| Formula | System | Functional | Remark | E_pot − E_pot(slab at rest, projectile at ∞) [eV] |
|---|---|---|---|---|
| initially bare Si(100), with buckled dimers (p(2×2)), after adding 13.5 F per nm² | one impact of a neutral 50 eV Ar atom, incident along the normal, aimed at a point 0.1 Å from the highest Si atom, on a line that passes 1.30 Å from F 0.8 Å above the top and 1.50 Å from F 0.6 Å above the top, slab at 0 K, at the moment of the greatest force on the projectile | PBEsol on r²SCAN geometries | not checked against measurements; one trajectory, not a mean | 24.59 |